Simulation summary

GaAlSe3 in Cc
functional: DD-RSH-CAM with spin-orbit coupling
calculated band gap: 2.9 eV

Cs$_{2}$Te$_{3}$ in Cmc2$_{1}$, No. 36
functional: r2SCAN meta-GGA
calculated band gap: 0.8 eV